Calculations on a polar Pca2_1 Hf0.5Zr0.5O2(001) slab between the (110) faces of two molybdenum electrodes shorted together (8 cation planes thick, ordered alloy, bcc Mo strained to fit the film, abrupt single-domain model, polarization counted from cubic fluorite, with 1/2 O removed for each outermost cation at its top interface, polarized away from the top interface, at the interface that the polarization points toward) with r2SCAN+rVV10 (remark: not checked against measurements; the film reconstructed here) yield a number of contacts per unit area between film O and electrode Mo atoms of 11.4 per nm², a minimum distance between O in the film and Mo in the electrode of 2.11 angstrom, an avg. contact length, film O to electrode Mo of 2.17 angstrom, a number of contacts per unit area between film Hf and electrode Mo atoms of 13.9 per nm², a minimum distance between Hf in the film and Mo in the electrode of 2.78 angstrom and an avg. contact length, film Hf to electrode Mo of 3.27 angstrom.